| compound | case | functional | remark | isotropic ¹¹⁵In hyperfine coupling [MHz] | principal ¹¹⁵In hyperfine value (smallest in size) [MHz] | principal ¹¹⁵In hyperfine value (middle in size) [MHz] | principal ¹¹⁵In hyperfine value (largest in size) [MHz] |
|---|---|---|---|---|---|---|---|
| InGaZnO4 (amorphous, quench rate = 3 K/ps) | In atom (neighbours O at 2.08, 2.11, 2.17, 2.18, 2.33 and 2.51 Å; nearest metal Ga at 3.18 Å; 3.87 Å from the defect) at interstitial H (charge 0; as H on metal; nearest metals Zn at 1.7 Å, Zn at 1.8 Å, Ga at 2.9 Å, Zn at 3.4 Å and Zn at 3.5 Å) | HSE06 on r²SCAN geometries | a learned potential made the glass; this method's Ga and In couplings were 30 to 70% too small in two measured radicals; the isotropic part lacks core polarization; this form is never the stable one in HSE06 | -94.7 | -93.1 | -94.8 | -96.3 |